Simulation summary

gas-phase ion-pair formation e⁻ + Ta(NtBu)H → Ta(NtBu)⁺ + H⁻ + e⁻
functional: B2GP-PLYP-D3(BJ)//ωB97X-D3(BJ)
remark: not checked against measurements; a ground state's spin is unsure; lacks the spin-orbit correction
thermochemical threshold energy at 0 K: 8.71 eV

the gas-phase dissociative ionization e⁻ + InH2(PH3) → InH2⁺ + PH3 + 2 e⁻
functional: B2GP-PLYP-D3(BJ)//ωB97X-D3(BJ)
remark: not checked against measurements
thermochemical threshold energy at 0 K: 7.03 eV

dissociation of an isolated SiHF2I molecule into SiHF2 and I⁻ upon capture of a free electron
functional: CCSD(T)//ωB97X-D3(BJ)
remark: not checked against measurements
thermochemical threshold energy at 0 K: 0.38 eV

gas-phase dipolar dissociation e⁻ + Mo(C2H4)(CO)5 → Mo(CO)5⁻ + C2H4⁺ + e⁻
functional: r2SCAN-D4//ωB97X-D3(BJ)
remark: not checked against measurements
thermochemical threshold energy at 0 K: 9.22 eV

NH2⁺ + Ge + 2e⁻ fragmentation channel of gas-phase Ge(NH2) under electron ionization
functional: PBE0-D3(BJ)//ωB97X-D3(BJ)
remark: not checked against measurements; an atom's spin-orbit lowering may be too small
thermochemical threshold energy at 0 K: 14.70 eV

gas-phase EI fragmentation pathway SnF4(CO) + e⁻ → SnF3(CO) + F⁺ + 2e⁻
functional: PBE0-D3(BJ)//ωB97X-D3(BJ)
remark: not checked against measurements
thermochemical threshold energy at 0 K: 21.93 eV

the gas-phase dissociative ionization e⁻ + Al(iPr)Cl → Al(iPr)⁺ + Cl + 2 e⁻
functional: CCSD(T)//ωB97X-D3(BJ)
remark: not checked against measurements
thermochemical threshold energy at 0 K: 10.94 eV

gas-phase EI fragmentation pathway TiF2Cl + e⁻ → TiF2 + Cl⁺ + 2e⁻
functional: CCSD(T)//ωB97X-D3(BJ)
remark: not checked against measurements
thermochemical threshold energy at 0 K: 17.78 eV